Computed values

DFT (r2SCAN) run on wurtzite AlN in P6₃mc, Be on the Al site complexed with Ga on the Al site, charge -1, atom: Be with 4 N at 1.82 to 1.84 Å, part of the defect finished: ground-state partial charge on beryllium from Bader analysis = 1.71 e
r2SCAN+rVV10//rev-vdW-DF2 run on AlH(CH₃)* on Al/Ni-terminated NiAl(110) bearing 2.4 pre-adsorbed 1-dimethylamino-2-propoxide (dmap) ligands per nm², 1.64 nm² cell, dmap: 1-dimethylamino-2-propoxide (remark: the same calculation in rev-vdW-DF2 missed its lab check on clean surfaces; the layer has a lower arrangement that the search missed; the clean surface's cell may differ in width) finished: adsorption energy relative to that on the clean surface (positive = destabilized) = -0.55 eV